First-principles data

GaPd$_{2}$Al (space group Cmcm) | r²SCAN | mean atomic volume: 14.3 Å^3/atom
Ga4S4TeSe (space group Imm2) | GGA-PBEsol | mean atomic volume: 24.8 Å^3/atom
AlMo$_{2}$ (space group I4/mmm) | r²SCAN | mean atomic volume: 15.4 Å^3/atom
RhNaTe$_{2}$ (space group P$\bar{3}$m1) | r²SCAN | mean atomic volume: 25.1 Å^3/atom
ZrNbMn2 (space group P4/mmm) | rev-vdW-DF2 | mean atomic volume: 15.0 Å^3/atom
Na$_{2}$TeBr$_{3}$Cl$_{3}$ (space group Cm) | GGA-PBEsol | mean atomic volume: 30.2 Å^3/atom
Zn$_{2}$Cu$_{3}$Ta (space group P4/mmm) | HSEsol | mean atomic volume: 13.2 Å^3/atom
AlIn$_{2}$YN$_{4}$ (space group Pm) | SevenNet-l3i5 (machine-learned potential) | mean atomic volume: 15.0 Å^3/atom